With HISS, we obtain for a hydrogen–germanium defect pair (H_i–Ge_Si) in 4H-SiC in P6_3mc, hexagonal (Si k-site, spin moment 0 μB at q = +1, 1 μB at q = 0, not the ground-state structure at q = +1 but a metastable one) (remark: one charge is never the lowest (negative U); one vibration describes it poorly; such barriers missed their lab check, and real ones can be far lower) a classical hole capture barrier at charge 0 from the configuration coordinate diagram of 0.03 eV. With HISS, we obtain for an oxygen–hydrogen defect pair (O_i–H_i) in monoclinic HfO2 in P2_1/c, monoclinic (net magnetization 1 μB (q = -2), 0 μB (q = -3), metastable geometry for q = -3) (remark: one charge is never the lowest (negative U); the pair isn't bound at some charges; one vibration describes it poorly; from an extrapolated curve; such barriers missed their lab check, and real ones can be far lower) a ΔEb for electron capture, q = -2 (classical, from potential energy curves along the configuration coordinate) of 1.08 eV and a Marcus barrier height for electron trapping at the defect with charge -2 of 0.06 eV. With HSE06, we obtain for S on O's site in β-Ga2O3 in C2/m (on the O site with 3 Ga neighbours at a mean 1.91 Å, net spin 1 μB at charge +1 and 0 μB at charge 0) (remark: one charge is never the lowest (negative U); the host also self-traps holes; such barriers missed their lab check, and real ones can be far lower) a classical hole capture barrier at charge 0 from the configuration coordinate diagram of 0.01 eV and an Eb (Marcus), hole capture, q = 0 of 0.00 eV.